Al2AsPO8 (I-4), +1.2% biaxial strain in the (001) plane by GGA-PBEsol -> strain energy per atom 0.247 meV per atom, avg. in-plane stress (+ = tension) 0.418 GPa